Crystal & System & Method & Remark & Total cross section for ionization by electron impact at 10 eV [Å²] & Total cross section for ionization by electron impact at 12 eV [Å²] & Total cross section for ionization by electron impact at 15 eV [Å²] & Total cross section for ionization by electron impact at 20 eV [Å²] & Total cross section for ionization by electron impact at 30 eV [Å²] & Total cross section for ionization by electron impact at 50 eV [Å²] \\
\hline
gaseous Ge(NH2)2 & name: diamidogermanium & binary-encounter-Bethe (BEB) theory on Hartree-Fock orbitals with an ωB97M-V threshold & not checked against measurements; its ionization threshold is unsure & 0.147 & 0.794 & 1.95 & 3.76 & 6.35 & 8.34 \\
gaseous nBuSH & name: 1-butanethiol & binary-encounter-Bethe (BEB) theory on Hartree-Fock orbitals with an ωB97M-V threshold & not checked against measurements & 0.182 & 0.613 & 1.97 & 5.24 & 10.0 & 13.9 \\
gaseous As(SH)3 & name: tris(sulfanyl)arsine & binary-encounter-Bethe (BEB) theory on Hartree-Fock orbitals with an ωB97M-V threshold & not checked against measurements & 0.230 & 1.26 & 3.54 & 7.47 & 12.2 & 15.4 \\
gaseous Rh(PF3)2 & name: bis(trifluorophosphine)rhodium & binary-encounter-Bethe (BEB) theory on Hartree-Fock orbitals with an ωB97M-V threshold & not checked against measurements; its ionization threshold is unsure; Hartree-Fock's electronic state may differ from DFT's & 0.161 & 0.613 & 1.63 & 3.48 & 7.90 & 12.7 \\
gaseous Hdmap & name: 1-dimethylamino-2-propanol & binary-encounter-Bethe (BEB) theory on Hartree-Fock orbitals with an ωB97M-V threshold & not checked against measurements & 0.184 & 0.513 & 1.49 & 4.77 & 10.3 & 15.3 \\
gaseous BH(CO) & name: carbonylhydridoboron & binary-encounter-Bethe (BEB) theory on Hartree-Fock orbitals with an ωB97M-V threshold & not checked against measurements & 0.0828 & 0.397 & 0.813 & 1.67 & 3.24 & 4.62 \\
gaseous InHCl & name: chlorohydridoindium & binary-encounter-Bethe (BEB) theory on Hartree-Fock orbitals with an ωB97M-V threshold & not checked against measurements & 0.218 & 0.526 & 1.76 & 3.69 & 5.86 & 7.59 \\
gaseous Ru(C2Me2)(CO)3 & name: (2-butyne)tricarbonylruthenium & binary-encounter-Bethe (BEB) theory on Hartree-Fock orbitals with an ωB97M-V threshold & not checked against measurements; Hartree-Fock's electronic state may differ from DFT's & 0.506 & 1.43 & 3.11 & 6.86 & 13.7 & 20.0 \\
gaseous RhBr4 & name: rhodium tetrabromide & binary-encounter-Bethe (BEB) theory on Hartree-Fock orbitals with an ωB97M-V threshold & not checked against measurements; its ionization threshold is unsure; Hartree-Fock's electronic state may differ from DFT's & 0.0233 & 0.478 & 3.13 & 7.83 & 13.7 & 18.1 \\
gaseous ScMe2(OH) & name: hydroxodimethylscandium & binary-encounter-Bethe (BEB) theory on Hartree-Fock orbitals with an ωB97M-V threshold & not checked against measurements; Hartree-Fock's electronic state may differ from DFT's & 0.197 & 0.756 & 2.02 & 4.79 & 8.43 & 11.3 \\
gaseous SeHCl & name: chlorohydridoselenium & binary-encounter-Bethe (BEB) theory on Hartree-Fock orbitals with an ωB97M-V threshold & not checked against measurements & 0.0926 & 0.499 & 1.47 & 3.44 & 5.82 & 7.52 \\
gaseous GaCl2(SMe) & name: dichloro(methanethiolato)gallium & binary-encounter-Bethe (BEB) theory on Hartree-Fock orbitals with an ωB97M-V threshold & not checked against measurements & 0.0320 & 0.424 & 2.03 & 5.57 & 10.3 & 14.1 \\
gaseous FeF(CO)2 & name: dicarbonylfluoroiron & binary-encounter-Bethe (BEB) theory on Hartree-Fock orbitals with an ωB97M-V threshold & not checked against measurements; Hartree-Fock's electronic state may differ from DFT's; a ground state's spin is unsure & 0.168 & 0.336 & 0.609 & 1.64 & 4.26 & 7.05 \\
gaseous AsEt & name: ethylarsenic & binary-encounter-Bethe (BEB) theory on Hartree-Fock orbitals with an ωB97M-V threshold & not checked against measurements & 0.482 & 1.27 & 2.47 & 4.69 & 7.65 & 9.70 \\
gaseous SiBr(NMe2) & name: bromo(dimethylamido)silicon & binary-encounter-Bethe (BEB) theory on Hartree-Fock orbitals with an ωB97M-V threshold & not checked against measurements & 0.249 & 1.08 & 2.90 & 6.23 & 10.8 & 14.2 \\
gaseous IrClBr3 & name: tribromochloroiridium & binary-encounter-Bethe (BEB) theory on Hartree-Fock orbitals with an ωB97M-V threshold & not checked against measurements; its ionization threshold is unsure; Hartree-Fock's electronic state may differ from DFT's; a ground state's spin is unsure & 0.0998 & 0.580 & 2.91 & 7.56 & 13.5 & 18.0 \\
gaseous Rh(SiH3) & name: (silyl)rhodium & binary-encounter-Bethe (BEB) theory on Hartree-Fock orbitals with an ωB97M-V threshold & not checked against measurements; Hartree-Fock's electronic state may differ from DFT's & 0.351 & 0.994 & 2.64 & 5.10 & 8.14 & 10.1 \\
gaseous SbBr & name: antimony monobromide & binary-encounter-Bethe (BEB) theory on Hartree-Fock orbitals with an ωB97M-V threshold & not checked against measurements & 0.585 & 1.34 & 3.18 & 5.51 & 8.01 & 9.26 \\
gaseous SiCl(OSiH3) & name: chloro(siloxo)silicon & binary-encounter-Bethe (BEB) theory on Hartree-Fock orbitals with an ωB97M-V threshold & not checked against measurements & 0.0184 & 0.389 & 1.58 & 4.23 & 7.94 & 10.7 \\
gaseous CuH2 & name: copper dihydride & binary-encounter-Bethe (BEB) theory on Hartree-Fock orbitals with an ωB97M-V threshold & not checked against measurements; its ionization threshold is unsure; Hartree-Fock's electronic state may differ from DFT's & 0.0101 & 0.228 & 0.850 & 1.74 & 2.94 & 3.82 \\
gaseous Ir(O2CH) & name: (formato)iridium & binary-encounter-Bethe (BEB) theory on Hartree-Fock orbitals with an ωB97M-V threshold & not checked against measurements; Hartree-Fock's electronic state may differ from DFT's; a ground state's spin is unsure & 0.123 & 0.653 & 1.90 & 4.05 & 7.24 & 9.99 \\
gaseous AsS2 & name: arsenic disulfide & binary-encounter-Bethe (BEB) theory on Hartree-Fock orbitals with an ωB97M-V threshold & not checked against measurements; its ionization threshold is unsure & 0.0782 & 0.836 & 2.65 & 5.39 & 8.59 & 10.6 \\
gaseous MoBr3 & name: molybdenum tribromide & binary-encounter-Bethe (BEB) theory on Hartree-Fock orbitals with an ωB97M-V threshold & not checked against measurements; Hartree-Fock's electronic state may differ from DFT's & 0.168 & 0.583 & 3.00 & 7.21 & 12.0 & 15.4 \\
gaseous SiMe2I2 & name: diiododimethylsilane & binary-encounter-Bethe (BEB) theory on Hartree-Fock orbitals with an ωB97M-V threshold & not checked against measurements & 0.201 & 1.64 & 4.56 & 9.22 & 14.9 & 18.7 \\